ScIn3S6 (P21/m)
functional: r2SCAN meta-GGA
C44: 14.4 GPa
C55: 36.6 GPa
C66: 26.9 GPa
C15: 6.2 GPa
C25: 2.9 GPa
C35: 10.8 GPa

C₁₀H₈N₂S (P-1)
functional: r²SCAN+rVV10
C 2p orbital occupancy per atom: 2.8
occupied C 2p band center relative to the valence band maximum: -4.96 eV
H 1s orbital occupancy per atom: 0.7
occupied H 1s band center relative to the valence band maximum: -5.91 eV
N 2p orbital occupancy per atom: 3.6
occupied N 2p band center relative to the valence band maximum: -3.36 eV

Y₂Ru₂Sn₂C (C2/m)
functional: r2SCAN meta-GGA
ε_1 at 633 nm: 2.8
imaginary permittivity ε″ at 633 nm: 15

AgAlSnS₄ (Imma)
functional: r2SCAN meta-GGA
Ag 4d orbital occupancy per atom: 9.8
occupied Ag 4d band center relative to the valence band maximum: -2.91 eV
Al 3p orbital occupancy per atom: 1.7
Sn 5s orbital occupancy per atom: 1.2
occupied Sn 5s band center relative to the valence band maximum: -7.95 eV
Sn 5p orbital occupancy per atom: 1.9

Nd2Tc2O7 (Fd-3m)
functional: r2SCAN meta-GGA
bulk modulus: 197 GPa

NiIr8 (I4/mmm)
functional: r2SCAN meta-GGA
first-neighbor distance r(Ir–Ir): 2.69 Å
nearest-neighbour Ni–Ir distance: 2.69 Å

Y6Bi3As2Te (C2/m)
functional: r²SCAN+rVV10
band center ε_5p − E_F of occupied Te states: -4.32 eV

Sr2Au6In (P-3m1)
functional: r2SCAN meta-GGA
nearest-neighbour Au–In distance: 2.79 Å
nearest-neighbour Sr–Au distance: 3.31 Å

Na2CeMgTe4 (P2/m)
functional: r²SCAN+rVV10
nearest-neighbour Mg–Te distance: 3.00 Å
nearest-neighbour Ce–Te distance: 3.05 Å
nearest-neighbour Na–Te distance: 3.18 Å

TiTa₂Si₂ (P4/mbm)
functional: r2SCAN meta-GGA
wavelength of the reflectance dip: 440 nm
reflectance at the dip: 43 %

CuZnAl₄ (I4₁/amd)
functional: r2SCAN meta-GGA
CIE L*: 80
a* coordinate in CIELAB color space: -6
CIE b*: -16
chroma C*: 18

MgV₂Pd₈ (C2/m)
functional: r2SCAN meta-GGA
nearest-neighbour V–Pd distance: 2.64 Å
nearest-neighbour Mg–Pd distance: 2.71 Å